SevenNet-l3i5+D3(BJ) (machine-learned potential) predicts that the (100) facet of Zr2N2O [I4/mmm, #139] (d_slab = 10.0 Å) has a surface energy of 1.1 J/m2. r2SCAN gives B substituting for Zn in MgSc4ZnO8 [R3m] (1 in 4) a lattice constant a of 6.152 Å, a lattice constant c of 15.11 Å, a mean distance from the doped site to its 4 nearest neighbours of 1.795 Å and a change in volume per atom of -0.119 %. HSE06 gives the (010) facet of Mg3SSe2 [Cc, #9] (d_slab = 18.6 Å) a calculated smallest direct gap of 3.873 eV. PBEsol+DMFT predicts that CaRhSiN [P4/nmm] has a calculated band gap of 0.0 eV.